Calculated properties

GGA-PBE run on LiAgSn2 in P-3m1, on the lattice of LiCuSn2 finished: density of states within about 0.2 eV of the Fermi level = 0.398 states/eV per atom, mean Fermi velocity = 10.05 10⁵ m/s